1. oxygen vacancy after N addition in the near-interface region of Al<sub>2</sub>O<sub>3</sub> (amorphous) on In<sub>2</sub>O<sub>3</sub>(001) (bixbyite), in bixbyite In<sub>2</sub>O<sub>3</sub>, 2.4 Å from interface 1: HSE06 (remark: one site in one model; the passivant doesn't stay bonded at the defect) total spin moment in charge state +5 0.00 μB, d(N–O), shortest bond of the N atom, q = +5 1.232 Å, Q(N) from IAO analysis, charge state +5 0.36 e
2. bare AlN(10-10) surface, ordered monolayer of the thiol C12H10S (R-SH → RS* + H*, R = biphenyl-4-yl, H* on a surface anion): BEEF-vdW on rev-vdW-DF2 geometries (remark: this kind of calculation missed its lab check) surface coverage that minimizes the energy per molecule (out of 2.59, 3.24 and 4.32) 3.24 molecules/nm²
3. a-Ga-Zn-O (cation ratio Ga:Zn = 5:1), O atom (bonded to 2 Ga and 1 Zn; 2.69 Å from the defect) at an O vacancy holding one H (charge +1; as H on metal; the missing O was bonded to 2 Ga and 1 Zn; nearest metals Ga at 1.6 Å, Zn at 2.3 Å, Ga at 2.8 Å, Ga at 2.8 Å and Ga at 3.2 Å): LAK on r2SCAN geometries (remark: such values missed their lab check; a learned potential made the glass) ¹⁷O quadrupolar coupling constant C_Q 4.50 MHz
4. rhenium [P6<sub>3</sub>/mmc], free-standing (10-10) nanofilm (thickness 0.48 nm), 4 atomic planes, top and bottom Re-terminated and truncated 0.80 Å above the next plane, [0001] transport at 300 K: r2SCAN (remark: not checked against measurements) Sharvin conductance per unit width with E<sub>F</sub> shifted by -0.2 eV 7.98 G₀/nm, Sharvin conductance per unit width with E<sub>F</sub> shifted by -0.1 eV 7.53 G₀/nm, Sharvin conductance per unit width with E<sub>F</sub> shifted by +0.1 eV 7.09 G₀/nm, Sharvin conductance per unit width with E<sub>F</sub> shifted by +0.2 eV 7.62 G₀/nm
5. an As dangling bond (backed by two Ga and one In) with added Cl near the interface of Al2O3 on In0.5Ga0.5As(110), 0.6 Å into the In0.5Ga0.5As from interface 1, the upper (110) face of In0.5Ga0.5As against Al2O3: HISS (remark: one site in one model; the defect moves or rebonds away from this site; the site was built around H, so may be tight; a lower structure may be missing; the passivant doesn't stay bonded at the defect; not checked against measurements) detachment energy of chlorine as a free atom, with the charge state staying at 0 2.36 eV, chlorine binding energy referenced to the free atom (Fermi energy at the In<sub>0.5</sub>Ga<sub>0.5</sub>As valence-band maximum, positive if favourable) 2.36 eV
6. normal-density amorphous SiO<sub>2</sub> prepared by bond switching with a single Ir interstitial, charge state +1, ground-state site in each structural model, averaged over models: r2SCAN (remark: this method missed its lab check; the glass is a bond-switching model) separation of the iridium atom from its closest neighbor 1.95 Å
7. reaction Ni(acac)2* + H* → Ni(acac)* + Hacac* on Al-terminated NiAl(100), Hacac: acetylacetone (enol), acac: acetylacetonate: harmonic transition-state theory on RPBE//rev-vdW-DF2 (remark: the path may rise further; an H atom lies under the surface at this top, so a lower path may exist; the barrier may be far too high, as the path may not begin at the reactant's lowest pose; only an estimate, as no saddle converged) log10 of the forward rate constant in s⁻¹ at 200 °C, per site at unit coverages -14.1, log10 of the forward rate constant in s⁻¹ at 300 °C, per site at unit coverages -9.2, log10 of the forward rate constant in s⁻¹ at 400 °C, per site at unit coverages -5.9, lg(k<sub>rev</sub>/s⁻¹) at 300 °C, site-normalised, unit coverages -10.6
8. Ga<sub>2</sub>O<sub>3</sub> (amorphous), O atom (bonded to 3 Ga; 2.92 Å from the defect) at an O vacancy with one H 2.1 Å away (charge -1; as H on metal; the missing O was bonded to 3 Ga; the metals nearest to the vacant site are Ga at 1.4 Å, Ga at 1.6 Å, Ga at 2.2 Å, Ga at 3.2 Å and Ga at 3.6 Å): LAK on r2SCAN geometries (remark: such values missed their lab check; a learned potential made the glass; metals trap two of the electrons) ¹⁷O quadrupolar coupling constant C_Q 5.92 MHz
9. monoclinic hafnium dioxide, H<sub>i</sub>–Nb<sub>Hf</sub>, total magnetization (μB): 1 for q = -1, 2 for q = -2, metastable minimum for q = -1: r2SCAN (remark: the pair isn't bound at some charges; the host also self-traps holes; such values missed their lab check) photoluminescence linewidth at 0 K for recombination of a valence-band hole with the defect in charge state -2 0.52 eV
10. H-precovered GaN(0001), reaction site excepted, reaction NH3(g) + CH3* → NH2* + CH4(g) (exchange with a surface group; the molecule's H atom bonds to the surface group's C atom, and the rest of the molecule stays on the surface) at a surface Al atom next to Ga, three-quarters of the surface atoms H-terminated, an adjacent Ga among them, A = 1.05 nm² per cell: RPBE//r2SCAN+rVV10 (remark: not checked against measurements) activation energy with respect to the adsorbed reactant 1.23 eV, E<sub>TS</sub> relative to separated reactants 0.06 eV, reverse activation energy from the adsorbed products 0.83 eV
11. W(100) without adsorbates, one impact of a neutral 8 eV He atom, incident at 90° to the surface plane, undeflected path 1.29 Å from one W and 1.64 Å from a second, both in the topmost layer, target temperature 0 K, depth increasing inward from the highest host atom: r2SCAN molecular dynamics (remark: one trajectory, not a mean) E<sub>k</sub>(slab) after 26.4 fs 0.41 eV, E<sub>k</sub>(slab) after 31 fs 0.48 eV, E<sub>k</sub>(slab) after 35.5 fs 0.54 eV, E<sub>k</sub>(slab) after 39.9 fs 0.60 eV, E<sub>k</sub>(slab) after 43.6 fs 0.57 eV, E<sub>k</sub>(slab) after 50.6 fs 0.49 eV
12. wurtzite AlN(0001) sandwiched between short-circuited Ru(0001) electrodes, 8 cation planes thick, hcp Ru strained to fit the film, abrupt single-domain model, with 1/3 H added for each outermost cation at its top interface: r2SCAN+rVV10 (remark: not checked against measurements; sensitive to the k-mesh; such voltages were far off in lab checks, mostly with the wrong sign) built-in voltage V<sub>bi</sub> (top minus bottom electron barrier, D = 0) 0.00 V
13. niobium mononitride [P-6m2], vacancy-mediated Pd diffusion, substituting for N, as a complex with a vacant N site: RPBE on r2SCAN geometries (remark: not checked against measurements; the host rearranges differently round the pair and the lone vacancy) binding energy of the solute–vacancy pair (positive values mean binding) 0.64 eV
14. CHCHNH<sub>2</sub> on the Al-terminated (10-11) surface of Ni<sub>2</sub>Al<sub>3</sub>: rev-vdW-DF2 net Bader charge of the adsorbate -2.20 e, ΔWF on adsorption, 1.21 nm² per adsorbate -0.44 eV, wavenumber of the stiffest harmonic adsorbate mode 3354 1/cm
15. O atom in an interstitial position near the boundary between monoclinic HfO<sub>2</sub>(001) and amorphous SiO<sub>2</sub>, 6.3 Å into the monoclinic HfO2 from interface 1, bonded to 3 Hf + 1 O at charge +2, bonded to 3 Hf at charge -2: r2SCAN (remark: one site in one model; a metastable level in HSE06; the same calculation in HSE06 missed its lab check) thermodynamic transition level ε(+2/+1) referenced to the valence band maximum of monoclinic HfO<sub>2</sub> 0.78 eV, thermodynamic transition level ε(+1/0) referenced to the valence band maximum of monoclinic HfO<sub>2</sub> 0.52 eV, thermodynamic transition level ε(0/-1) referenced to the valence band maximum of monoclinic HfO<sub>2</sub> 1.62 eV
16. the reaction CoCp(CO)2* → Co(cyclo[CCHCHCHCH])(CO)2* + H* on Co/Si-terminated CoSi(100) precovered with 20.5 Co per nm², 1.56 nm² cell: optB88-vdW//rev-vdW-DF2 (remark: the same calculation in rev-vdW-DF2 missed its lab check on clean surfaces' barriers) TS energy vs. gas-phase reactant -2.46 eV